Within transition-state theory on optB88-vdW//r2SCAN+rVV10 (no better than guessing on published processes), the initial uptake of tricarbonyl(trimethylenemethane)ruthenium after the inhibitor acetylacetone (enol) (100 Pa; a full layer wherever it stays) on Ru(0001) (bare) versus SiOCH, represented by methylated amorphous SiO2 with 2.8 Si–CH3 and 1.4 OH per nm² (precursor at 10 Pa) (remark: r2SCAN+rVV10 missed its lab check on sticking probabilities; first steps on ideal surfaces, not a film's selectivity; one patch of a glass that a learned potential made; the slab may have a lower form; this approach missed its lab check on selectivity; uptake on Ru(0001) is rough; uptake on SiOCH may be too low) is found to have a log10 uptake rate on Ru(0001) minus log10 uptake rate on SiOCH at 150 °C of -1.0.